Computed values

Within RPBE//r2SCAN+rVV10, the reaction CH4(g) → CH3* + H* (dissociative adsorption; CH3 goes to the In rest atom and H to the In adatom) at an adatom and the nearest rest atom (bare In and bare In) on InN (0001) surface, 2×2, In adatoms, otherwise adsorbate-free (1.30 nm² cell) (remark: not checked against measurements; its electronic state is in doubt; the surface has already gained unpaired spins) is found to have an adsorption energy before reaction (negative if bound) of 0.17 eV. The reaction O-Ti(C5H5)(NMe2)2* + NH3 → O-Ti(C5H5)(NH2)(NMe2)* + HNMe2 (co-reactant's ligand exchange; following O-H* + TiCp(NMe2)3 → O-Ti(C5H5)(NMe2)2* + HNMe2; the grafted Ti is bonded to one O of the surface) on α-cristobalite SiO2(101) at a hydroxyl coverage of 4.9 nm⁻² (one OH per silanol Si) (1.63 nm² cell) was studied in HSE06-D3(BJ)//r2SCAN+rVV10 with a ωB97M-V cluster correction (remark: not checked against measurements), where its reactant adsorption energy (negative if bound) equals -0.74 eV, its overall reaction energy ΔE (isolated reactants → isolated products) equals 0.15 eV, its ΔE_rxn from separated reactants to products still adsorbed on the surface equals -0.11 eV and its gaseous product desorption energy equals 0.26 eV.